DFT results

r2SCAN+rVV10 gives AsB2P [No. 122] a computed band gap Eg of 1.3 eV.
HSE predicts that Li2S3Sn [No. 12] has a computed band gap Eg of 2.3 eV. Experiment gives Li2S3Sn (monoclinic, C2/c) a band gap of 2.38 eV.
HSE06 with spin-orbit coupling gives Pb3Ta2Nb2O13 [Cm] a computed band gap Eg of 3.9 eV.
r2SCAN+U+rVV10 predicts that Ca2FeIO3 [No. 129] has a computed band gap Eg of 2.5 eV.